HSE06 predicts that Ti2ZnAl3 (P6_3/mmc) has an elastic constant C33 of 255.3 GPa, an elastic constant C44 of 85.21 GPa, a Poisson's ratio (Hill average) of 0.189, a longitudinal speed of sound in a polycrystal of 7.539 km/s, a transverse speed of sound in a polycrystal of 4.669 km/s and an elastic Debye temperature of 614.8 K.
PBEsol gives In3NPSb (P3m1) an elastic constant C33 of 118.4 GPa, an elastic constant C44 of 17.86 GPa, a Drude plasma energy (mean over directions) of 2.311 eV, a Drude plasma energy (in the basal plane) of 2.678 eV, a resistivity times mean free path, ρλ (mean over directions) of 56.27 10⁻¹⁶ Ω m² and a resistivity times mean free path, ρλ (in the basal plane) of 43.99 10⁻¹⁶ Ω m².
r2SCAN predicts that LuScSi (I4/mmm) has an elastic constant C33 of 212.1 GPa, an elastic constant C44 of 55.15 GPa, a Poisson's ratio (Hill average) of 0.212, a longitudinal speed of sound in a polycrystal of 5.036 km/s, a transverse speed of sound in a polycrystal of 3.045 km/s and an elastic Debye temperature of 359.5 K.
HSE06 gives Hf3In3Al2 (P-62m) an elastic constant C33 of 180.6 GPa, an elastic constant C44 of 100.4 GPa, a Poisson's ratio (Hill average) of 0.240, a longitudinal speed of sound in a polycrystal of 4.393 km/s, a transverse speed of sound in a polycrystal of 2.569 km/s and an elastic Debye temperature of 309.4 K.
PBEsol gives Hf2Ti3Pt (R-3m) an elastic constant C33 of 247.8 GPa, an elastic constant C44 of 60.81 GPa, a Poisson's ratio (Hill average) of 0.329, a longitudinal speed of sound in a polycrystal of 4.482 km/s, a transverse speed of sound in a polycrystal of 2.263 km/s and an elastic Debye temperature of 289.9 K.
PBEsol predicts that MoV2B6 (P6/mmm) has an elastic constant C33 of 484.7 GPa, an elastic constant C44 of 208.9 GPa, a Poisson's ratio (Hill average) of 0.212, a longitudinal speed of sound in a polycrystal of 9.978 km/s, a transverse speed of sound in a polycrystal of 6.034 km/s and an elastic Debye temperature of 992.7 K.
PBEsol predicts that W2TiSiC4 (P3m1) has an elastic constant C33 of 345.9 GPa, an elastic constant C44 of 46.64 GPa, a Poisson's ratio (Hill average) of 0.373, a longitudinal speed of sound in a polycrystal of 5.953 km/s, a transverse speed of sound in a polycrystal of 2.676 km/s and an elastic Debye temperature of 391.8 K.
PBEsol gives K2NaNbO4 (I-4) an elastic constant C33 of 28.73 GPa, an elastic constant C44 of 19.66 GPa, a Poisson's ratio (Hill average) of 0.359, a longitudinal speed of sound in a polycrystal of 4.007 km/s, a transverse speed of sound in a polycrystal of 1.880 km/s and an elastic Debye temperature of 236.4 K.
PBEsol gives NaVNiAs2 (I-4m2) an elastic constant C33 of 35.69 GPa, an elastic constant C44 of 17.55 GPa, a Poisson's ratio (Hill average) of 0.320, a longitudinal speed of sound in a polycrystal of 3.572 km/s, a transverse speed of sound in a polycrystal of 1.839 km/s and an elastic Debye temperature of 235.6 K.
PBEsol predicts that CaAl2SnO6 (R3) has an elastic constant C33 of 252.3 GPa, an elastic constant C44 of 86.04 GPa, a Poisson's ratio (Hill average) of 0.260, a longitudinal speed of sound in a polycrystal of 7.707 km/s, a transverse speed of sound in a polycrystal of 4.389 km/s and an elastic Debye temperature of 667.5 K.
PBEsol predicts that Sc4N3 (I4/mmm) has an elastic constant C33 of 338.0 GPa, an elastic constant C44 of 125.0 GPa, a Poisson's ratio (Hill average) of 0.199, a longitudinal speed of sound in a polycrystal of 9.107 km/s, a transverse speed of sound in a polycrystal of 5.583 km/s and an elastic Debye temperature of 783.6 K.
rVV10 gives Sn2S2SeTe (P3m1) an elastic constant C33 of 31.27 GPa, an elastic constant C44 of 7.50 GPa and a Poisson's ratio (Hill average) of 0.329.
BLYP gives PtPbAsO6 (P312) an elastic constant C33 of 72.28 GPa, an elastic constant C44 of 40.14 GPa, a Poisson's ratio (Hill average) of 0.270, a longitudinal speed of sound in a polycrystal of 4.329 km/s, a transverse speed of sound in a polycrystal of 2.431 km/s and an elastic Debye temperature of 332.3 K.
WC predicts that K3Ta2BiO9 (P-3m1) has an elastic constant C33 of 277.0 GPa, an elastic constant C44 of 136.1 GPa, a Poisson's ratio (Hill average) of 0.225, a longitudinal speed of sound in a polycrystal of 6.716 km/s, a transverse speed of sound in a polycrystal of 4.001 km/s and an elastic Debye temperature of 555.4 K.
r2SCAN gives ZrPt3Si2 (P6/mmm) an elastic constant C33 of 385.8 GPa, an elastic constant C44 of 41.78 GPa, a Poisson's ratio (Hill average) of 0.389, a longitudinal speed of sound in a polycrystal of 4.667 km/s, a transverse speed of sound in a polycrystal of 1.986 km/s and an elastic Debye temperature of 264.4 K.
PBEsol gives Ti3ZnC2 (P63/mmc) an elastic constant C33 of 265.1 GPa, an elastic constant C44 of 73.45 GPa, a Poisson's ratio (Hill average) of 0.237, a longitudinal speed of sound in a polycrystal of 7.437 km/s, a transverse speed of sound in a polycrystal of 4.368 km/s and an elastic Debye temperature of 624.9 K.
PBEsol predicts that CsInS2 (R-3m) has an elastic constant C33 of 90.68 GPa, an elastic constant C44 of 23.12 GPa, a Poisson's ratio (Hill average) of 0.296, a longitudinal speed of sound in a polycrystal of 3.930 km/s, a transverse speed of sound in a polycrystal of 2.114 km/s and an elastic Debye temperature of 236.3 K.
PBEsol predicts that YScNi4Ga2 (P-6m2) has an elastic constant C33 of 153.4 GPa, an elastic constant C44 of 40.53 GPa, a Poisson's ratio (Hill average) of 0.319, a longitudinal speed of sound in a polycrystal of 5.051 km/s, a transverse speed of sound in a polycrystal of 2.602 km/s and an elastic Debye temperature of 352.3 K.
PBEsol gives LaCuSb (P6_3/mmc) an elastic constant C33 of 103.2 GPa, an elastic constant C44 of 54.54 GPa, a Drude plasma energy (mean over directions) of 3.214 eV, a Drude plasma energy (in the basal plane) of 3.474 eV, a Drude plasma energy (along c) of 2.617 eV and a resistivity times mean free path, ρλ (mean over directions) of 15.48 10⁻¹⁶ Ω m².
PBEsol gives Mg2LiNi (P4/mmm) an elastic constant C33 of 71.61 GPa, an elastic constant C44 of 45.66 GPa, a Drude plasma energy (mean over directions) of 5.671 eV, a Drude plasma energy (in the basal plane) of 6.008 eV, a Drude plasma energy (along c) of 4.929 eV and a resistivity times mean free path, ρλ (mean over directions) of 9.664 10⁻¹⁶ Ω m².
LDA gives Cu2ZrBi2 (P-3m1) an elastic constant C33 of 52.60 GPa, an elastic constant C44 of 6.08 GPa, a Poisson's ratio (Hill average) of 0.357, a longitudinal speed of sound in a polycrystal of 2.747 km/s, a transverse speed of sound in a polycrystal of 1.295 km/s and an elastic Debye temperature of 154.0 K.
PBEsol gives Pt3B (P6_322) an elastic constant C33 of 272.7 GPa, an elastic constant C44 of 58.57 GPa, a Poisson's ratio (Hill average) of 0.434, a longitudinal speed of sound in a polycrystal of 4.091 km/s, a transverse speed of sound in a polycrystal of 1.397 km/s and an elastic Debye temperature of 199.0 K.
PBEsol gives Ti6As (P-31m) an elastic constant C33 of 139.2 GPa, an elastic constant C44 of 55.16 GPa, a Poisson's ratio (Hill average) of 0.294, a longitudinal speed of sound in a polycrystal of 5.859 km/s, a transverse speed of sound in a polycrystal of 3.163 km/s and an elastic Debye temperature of 401.3 K.
PBEsol predicts that TiIr3 (R-3m) has an elastic constant C33 of 671.3 GPa, an elastic constant C44 of 160.5 GPa, a Poisson's ratio (Hill average) of 0.264, a longitudinal speed of sound in a polycrystal of 5.592 km/s, a transverse speed of sound in a polycrystal of 3.168 km/s and an elastic Debye temperature of 434.2 K.